We ran LAK on r2SCAN geometries on an O atom (bonded to 3 In; 3.66 Å from the defect) at an O vacancy (charge +2; the missing O was bonded to 4 In; nearest metals In at 2.2 Å, In at 2.2 Å, In at 2.7 Å, In at 3.4 Å and In at 3.7 Å) in amorphous mixed oxide of indium, gallium and zinc in the atomic proportions 4:1:1 (remark: such values missed their lab check; a learned potential made the glass; includes a lasting rearrangement of the glass) and found that its ¹⁷O quadrupole coupling C_Q (eQV_zz/h) is 4.05 MHz.
We ran r²SCAN on an O atom (bonded to 2 Ga and 1 Zn at 1.87 to 1.96 Å) in non-crystalline Ga-Zn oxide of metal composition Ga:Zn = 1:1 (quenched, defect-free, sample ID 2) (remark: such values missed their lab check; a learned potential made the glass) and found that its ¹⁷O quadrupole coupling C_Q (eQV_zz/h) is 4.81 MHz and its electric-field-gradient (EFG) asymmetry η is 0.48.
We ran LAK on r2SCAN geometries on an O atom (bonded to 1 In, 1 Ga and 1 Zn at 1.79 to 2.14 Å) in low-density amorphous InGaZnO₄ (5.53 g/cm³) (quenched, defect-free, sample ID 8) (remark: such values missed their lab check; a learned potential made the glass) and found that its ¹⁷O quadrupole coupling C_Q (eQV_zz/h) is 4.96 MHz.
We ran r2SCAN with semicore states on an O atom (bonded to 3 Ga at 1.81 to 2.09 Å) in amorphous mixed oxide of indium, gallium and zinc in the atomic proportions 1:2:1 (quenched, defect-free, sample ID 2) (remark: such values missed their lab check; a learned potential made the glass; the sign means little, as η is near 1) and found that its ¹⁷O quadrupole coupling C_Q (eQV_zz/h) is 4.75 MHz.
We ran r²SCAN on an O atom (bonded to 1 In and 2 Ga at 1.86 to 2.07 Å) in non-crystalline In-Ga oxide of metal composition In:Ga = 1:1 (quenched, defect-free, sample ID 1) (remark: such values missed their lab check; a learned potential made the glass) and found that its ¹⁷O quadrupole coupling C_Q (eQV_zz/h) is 5.69 MHz and its electric-field-gradient (EFG) asymmetry η is 0.53.
We ran r²SCAN on an O atom (bonded to 3 In and 1 Zn; 3.11 Å from the defect) at an O vacancy (charge 0; the missing O was bonded to 3 In; nearest metals In at 1.8 Å, In at 1.9 Å, In at 2.5 Å, In at 3.2 Å and Zn at 3.5 Å) in amorphous mixed oxide of indium, gallium and zinc in the atomic proportions 2:1:2 (remark: such values missed their lab check; a learned potential made the glass) and found that its ¹⁷O quadrupole coupling C_Q (eQV_zz/h) is 1.68 MHz and its electric-field-gradient (EFG) asymmetry η is 0.46.
When an O atom (bonded to 4 In at 2.18 to 2.31 Å) (the lower in coupling of 2 such) in non-crystalline In-Ga oxide of metal composition In:Ga = 3:1 (quenched, defect-free, sample ID 2) is calculated with LAK on r2SCAN geometries (remark: such values missed their lab check; a learned potential made the glass), the ¹⁷O quadrupole coupling C_Q (eQV_zz/h) is -2.57 MHz.
We ran HSE06 on r2SCAN geometries on an O atom (bonded to 2 Ga and 2 Zn; 3.25 Å from the defect) at an O vacancy holding two H (charge +2; as one H on metal and a hydroxyl; the missing O was bonded to 1 In, 1 Ga and 2 Zn; nearest metals Ga at 1.9 Å, Zn at 2.0 Å, Zn at 2.2 Å, In at 3.1 Å and Ga at 3.5 Å) in amorphous mixed oxide of indium, gallium and zinc in the atomic proportions 1:3:6 (remark: such values missed their lab check; a learned potential made the glass) and found that its ¹⁷O quadrupole coupling C_Q (eQV_zz/h) is 2.82 MHz.
When an O atom (bonded to 3 In and 1 Ga; 3.66 Å from the defect) at an O vacancy holding two H (charge +2; as one H on metal and a hydroxyl; the missing O was bonded to 1 In, 1 Ga and 2 Zn; nearest metals Zn at 1.7 Å, Ga at 2.0 Å, Zn at 2.1 Å, In at 3.0 Å and Ga at 3.4 Å) in amorphous mixed oxide of indium, gallium and zinc in the atomic proportions 3:1:2 is calculated with LAK on r2SCAN geometries (remark: such values missed their lab check; a learned potential made the glass; includes a lasting rearrangement of the glass), the ¹⁷O quadrupole coupling C_Q (eQV_zz/h) is -2.47 MHz.
We ran LAK on r2SCAN geometries on an O atom (bonded to 1 In, 1 Ga and 2 Zn at 1.88 to 2.20 Å) in amorphous mixed oxide of indium, gallium and zinc in the atomic proportions 2:3:1 (quenched, defect-free, sample ID 2) (remark: such values missed their lab check; a learned potential made the glass) and found that its ¹⁷O quadrupole coupling C_Q (eQV_zz/h) is -3.42 MHz.
When an O atom (bonded to 3 In; to 4 In without the defect; 2.65 Å from the defect) at an O vacancy holding two H (charge +2; as one H on metal and a hydroxyl; the missing O was bonded to 4 In; nearest metals In at 2.1 Å, In at 2.5 Å, In at 2.8 Å, In at 2.9 Å and In at 3.5 Å) in In₂O₃ in the amorphous state is calculated with HSE06 on r2SCAN geometries (remark: such values missed their lab check; a learned potential made the glass), the ¹⁷O quadrupole coupling C_Q (eQV_zz/h) is 5.15 MHz.
We ran LAK on r2SCAN geometries on an O atom (bonded to 2 In and 2 Zn at 1.94 to 2.29 Å) in amorphous In-Ga-Zn oxide (In:Ga:Zn = 1:1:2) (defect-free, quenched sample 2) (remark: such values missed their lab check; a learned potential made the glass) and found that its ¹⁷O quadrupole coupling C_Q (eQV_zz/h) is 1.87 MHz.